We ran RPBE//rev-vdW-DF2 on c-[CCHCH(O)CHCHCH]* + O* → c-[CCCH(O)CHCHCH]* + OH* on Mo(110) (remark: not checked against measurements) and found that its reaction energy (each species adsorbed separately) is 1.07 eV.

When the reaction [C5H7O2]* + HfCp2Cl2 → Cl* + [C5H7O2]Hf(C5H5)2Cl* (HfCp2Cl2 = dichlorobis(cyclopentadienyl)hafnium) at a full inhibitor layer of acetylacetone (enol) (bound by Hacac → C5H7O2* + ½ H2; 2.5 per nm²) on clean (0001) surface of ruthenium (slab cell with a surface area of 1.57 nm²) is calculated with optB88-vdW//r²SCAN+rVV10 (remark: not checked against measurements), the reaction energy (from the separated reactants to the adsorbed products) is -1.22 eV.